According to HSE06-D3//r2SCAN+rVV10, ZrCl4 on the fully Si–OH terminated Si(111) surface (coverage 0.87 per nm², reacted: split into ZrCl3 (on O) and Cl (unbound), 1 Zr-Cl bond opened) (remark: not checked against measurements; an idealized termination; other products may be lower) has a reactive adsorption energy from the gas (negative if exothermic) of -1.62 eV.
At the r2SCAN on HSE06 geometries level, the point defect Ru_Zn in zinc oxide (charge 0, spin 2, about Cs symmetry, nucleus: O with 3 Zn at 1.95 to 1.96 Å and 1 Ru at 2.19 Å, 2.19 Å from the atom with the most spin, mean of 2 alike) (remark: in a test radical the isotropic part was over 25% off the all-electron value) shows an isotropic ¹⁷O hyperfine coupling a of -20.1 MHz and an axial ¹⁷O hyperfine coupling b (A∥ = a + 2b) of -2.52 MHz.
According to B3LYP-D4/C-PCM, HF-mediated Si–O bond scission in aqueous SiF3-OAl(OH)2(H2O) (a molecular model of aluminum silicate) (3 extra explicit H2O, [etchant] = 1 M, associative pathway) (remark: this method missed its lab check; the metal has fewer neighbors than in many solids, so may react far more easily than its film; the metal may hold too few waters; forms with a further bridge, which can be much lower, were left out) has a Gibbs energy rise at 25 °C (between the two points that set ωB97M-V's barrier) of 40.2 kJ/mol.
At the TASK on r2SCAN geometries level, Zn2SnO4 (P4122) doped to 1.5×10²¹ cm⁻³ with Si on the Zn sublattice (6.25% of sites) (neutral impurity under periodic boundary conditions, site surrounded by 4 O, site-symmetry group 2, cell held at the undoped r2SCAN lattice, without spin-orbit coupling) (remark: not checked against measurements; another form is close in energy, and other methods may prefer it) shows a band velocity relative to the undoped band's (corrected for the array's band folding, at the Fermi surface) of 0.96, a spectral weight kept by the unfolded band (at the Fermi surface) of 93 %, a share of the band on Si (at the Fermi surface) of 1.1 % and a share of the band on the replaced atom before doping (at the Fermi surface) of 1.5 %.
At the HSE06 on r2SCAN geometries level, an In atom (neighbours O at 2.15, 2.15, 2.18, 2.18 and 2.39 Å; H at 1.96 Å; nearest metal Zn at 2.87 Å; 1.96 Å from the defect) at an O vacancy holding one H (charge 0; as H on metal; the missing O was bonded to 4 In; nearest metals In at 1.8 Å, In at 2.4 Å, In at 2.7 Å, In at 2.7 Å and Zn at 3.4 Å) in amorphous In-Zn oxide (In:Zn = 5:1) (remark: a learned potential made the glass; it may ionize in a larger cell; this form is never the stable one in HSE06) shows a net s spin on the atom (in its PAW sphere) of 0.002 electrons, a net p spin on the atom (in its PAW sphere) of 0.004 electrons and a net d spin on the atom (in its PAW sphere) of 0.003 electrons.
According to HSE06, a vanadium dopant on a hafnium site in zircon-type hafnium silicate (charge 0, spin 1/2, about D2d symmetry, nucleus: V with 8 O at 2.05 to 2.17 Å, part of the defect and with the most spin) (remark: transition-metal guests' couplings missed their lab check; the orbital term is left out, and may be large) has an isotropic ⁵¹V hyperfine coupling a of -150 MHz and an axial ⁵¹V hyperfine coupling b (A∥ = a + 2b) of -111 MHz.
According to TASK on r2SCAN geometries, diamond-structure Ge (Fd-3m) in which V replaces 1.56% of the atoms (N_V = 6.8×10²⁰ cm⁻³) (neutral dopants on a regular lattice, r2SCAN cell of the dopant-free crystal, SOC off, L valley used for the CBM) (remark: not checked against measurements) has a shift of the valence band edge on doping (aligned at the host's cores) of -0.092 eV, a spectral weight kept by the valence band edge of 81 %, a share of the valence band edge on V of 9.2 %, a spin splitting of the valence band edge (minority minus majority) of 0.209 eV, a shift of the conduction band edge on doping (aligned at the host's cores) of 0.092 eV and a spectral weight kept by the conduction band edge of 88 %.
At the PBEsol level, diffusion of the interstitial N along the coincidence interface of tetragonal MoSi2(110) with Ti(0001) (4:9 lattice match, 0.1° rotation, strains of 2.8% and 2.5% in Ti) (remark: the same calculation in r2SCAN missed its lab check; an idealized interface; the defect probably lies lower away from the interface) shows a segregation energy from the same defect in bulk MoSi2 (negative if bound) of -5.45 eV.
According to r2SCAN, an O atom (bonded to 1 In and 2 Ga; 3.51 Å from the defect) at interstitial H (charge +1; as a hydroxyl; nearest metals Ga at 2.3 Å, Ga at 2.6 Å, Ga at 2.8 Å, Ga at 2.8 Å and Ga at 2.8 Å) in amorphous oxide of In and Ga in the atomic ratio 1:5 (remark: not checked against measurements; a learned potential made the glass; without the cell's charged background, about 0.2 eV higher per unit of positive charge; with the core hole its sign may differ) has an initial-state O 1s binding-energy shift (relative to its element's mean in the defect-free film) of 0.54 eV and an initial-state O 1s binding-energy shift (relative to the same atom without the defect) of 0.53 eV.
According to RPBE//rev-vdW-DF2, SiH(CH3)3* → Si(CH3)3* + H* on Mo(110) precovered with 10.7 O/nm² (1.12 nm² surface supercell) (remark: the layer has a lower arrangement that the search missed; the barrier may be too high, as the path starts above the reactants' lowest state; the saddle has no imaginary mode on a rigid slab) has an activation barrier from the adsorbed reactant of 1.28 eV.
According to HSE06, the B_Al–Hf_Al complex in aluminum nitride (lowest-energy configuration for each charge state) (remark: not checked against measurements) has a relaxation volume (charge +1, Fermi level at the valence band top) of -2.6 Å³, a relaxation volume (charge +1, Fermi level at the conduction band bottom) of 4.4 Å³, a slope of the formation energy with tensile biaxial strain in the (001) plane (charge +1, Fermi level at the valence band top) of 94 meV/%, a slope of the formation energy with tensile strain under uniaxial stress along [100] (charge +1, Fermi level at the valence band top, minimum over orientations) of 21 meV/% and a slope of the formation energy with tensile strain under uniaxial stress along [100] (charge +1, Fermi level at the valence band top, maximum over orientations) of 41 meV/%.
According to rev-vdW-DF2, a single Ti adatom on β-Si3N4(10-10) with 4.5 NH2 and 4.5 NH per nm² (adsorbed without reacting with the surface) (remark: the same calculation in r2SCAN+rVV10 missed its lab check; may include a change of the surface itself) has a binding energy against the free atom (positive if bound) of 1.65 eV.
At the transition-state theory on r2SCAN+rVV10 level, a single H adatom on clean NiAl(110) (remark: this method missed its lab check on barriers) shows a rate per path of hopping in the second easiest direction (25 °C) of 1.4 s⁻¹, a rate per path of hopping in the second easiest direction (100 °C) of 570 s⁻¹, a rate per path of hopping in the second easiest direction (250 °C) of 540000 s⁻¹ and a rate per path of hopping in the second easiest direction (400 °C) of 2.5e+07 s⁻¹.
At the HSE06 ΔSCF on r2SCAN+rVV10 geometries level, a Cl atom (bonded to Al, and to Hf of the surface) of intact adsorbed AlMe2Cl on HfO2(-111) (monoclinic, fluorinated, F coverage 18.3 nm⁻²) (adsorbed at an areal density of 0.76/nm²) (remark: not checked against measurements; the surface is metastable, as it has a lower form; a bond of the surface opens) shows a core-level Cl 2p3/2 binding-energy shift (relative to Cl bonded to Al in gaseous AlMe2Cl) of -0.02 eV.
At the LDA level, a parallel bilayer of GaSe in AbbA AbbA stacking (at -4% biaxial strain, sites lettered from the bottom, anions in capitals) (remark: not checked against measurements) shows an energy relative to AbbA BccB stacking of 45.81 meV per unit cell and an interlayer spacing between the facing atomic planes of 3.811 Å.
At the transition-state theory on r2SCAN+rVV10 level, the reaction Si-O + HBr → Si-Br + H-O of one molecule with one Si-O bond in borophosphosilicate glass (Si28B6P4O75, B:P:Si = 3:2:14) (scission of a representative 1.61 Å bond, with 4 O around the attacked silicon and 2 Si subtending 150° at the leaving oxygen) (remark: not checked against measurements; the glass is a bond-switching model; rough, as the saddle's unstable mode wasn't resolved; no tunnelling or back reaction) shows a log10 of the prefactor in s⁻¹ (including the zero-point term, 25 °C) of 10.7, a log10 of the rate constant in s⁻¹ (once the molecule is beside the bond, 400 °C) of -4.6, a log10 of the rate per bond in s⁻¹ (in equilibrium with the gas at 1 bar, 400 °C) of -9.1, a log10 of the prefactor in s⁻¹ (including the zero-point term, 400 °C) of 11.2, a log10 of the rate constant in s⁻¹ (once the molecule is beside the bond, 900 °C) of 2.3 and a log10 of the rate per bond in s⁻¹ (in equilibrium with the gas at 1 bar, 900 °C) of -3.2.
According to PBEsol on r2SCAN geometries, an excess Mo atom in non-crystalline As2Se3 (net charge 0, mean of the cells) (remark: not checked against measurements; a learned potential made the glass; a saddle is unconfirmed; a lower path may be missing; the guest binds to a flaw of the glass in some cells; the glass settles at the lowest site, which raises the barrier) has a barrier to migrate 10 Å from its lowest site of 2.00 eV.
According to rev-vdW-DF2, an ordered monolayer of the thiol C12H23F3S (R-SH → RS* + ½ H2, R = 12,12,12-trifluorododecyl) on bare Rh(111) (4.6 molecules per nm², 2 per cell) (remark: not checked against measurements) has a reaction energy per molecule (from the uncoated surface and the gas, negative if favourable) of -2.92 eV, a reaction energy per area (from the uncoated surface and the gas, negative if favourable) of -13.4 eV/nm² and a work function of the uncoated surface of 5.46 eV.
At the HSE06 on r2SCAN geometries level, an excess Zn atom in non-crystalline SrTiO3 (average of the lowest-energy sites of the cells) (remark: not checked against measurements; a learned potential made the glass; a charge between them is left out, as it didn't stay on the guest) shows a transition level above valence band (+2/0) of 3.87 eV.
At the PBEsol ΔSCF on r2SCAN geometries level, C on B's site next to interstitial H in h-BN in P63/mmc (at the measured lattice, charge 0, atom: C with 1 H at 1.09 Å and 3 N at 1.48 Å, part of the defect) (remark: such values missed their lab check) shows a core-level C 1s binding-energy shift (relative to C on N's site at charge -1) of 7.63 eV.
According to HSE06-D3//r2SCAN+rVV10, InMe3 adsorbed on hydroxylated α-Al2O3(0001), with 5.1 terminal OH and 5.1 bridging OH per nm² (molecularly adsorbed at 0.73 per nm²) (remark: not checked against measurements; partly dissociated, with a bond stretched by over 18%; a bond of the surface opens) has an adsorption energy (negative if bound) of -1.08 eV.
At the PBEsol level, random vacancies on the Al sublattice of Al3 Cu2 in P-3m1 (10% of Al sites, equivalent to 6.0 per 100 total lattice sites) shows a density of states at the Fermi level of 0.23 states/(eV atom).
At the LAK on r2SCAN geometries level, F-doped anatase TiO2 (I41/amd) with 0.781% of the O sites substituted (4.6×10²⁰ cm⁻³) (neutral dopants arranged periodically, fixed undoped r2SCAN cell, without spin-orbit interaction) (remark: the same calculation in HSE06 missed its lab check) shows a computed change in the band gap (undoped host with as many electrons in jellium) of 0.021 eV, an optical effective mass (undoped host with as many electrons in jellium) of 0.802 m_e and a unscreened plasma energy (undoped host with as many electrons in jellium) of 0.886 eV.
According to HSE06 ΔSCF on r2SCAN+rVV10 geometries, a Hf atom (bonded to 3 N and 5 C, and to O of the surface) of intact adsorbed HfCp(NMe2)3 on amorphous SiO2 surface at a coverage of 4.1 F atoms per nm² (adsorbed at an areal density of 0.69/nm²) (remark: its lab check passed, but had no case like this; one small patch, and a learned potential made the glass; the surface is metastable, as it has a lower form; its calibration, in a metal, may not carry over; less sure for a transition metal in a compound) has a core-level Hf 4f7/2 binding energy (from the vacuum level of the adsorbate-free surface, calibrated to one measured line) of 21.61 eV.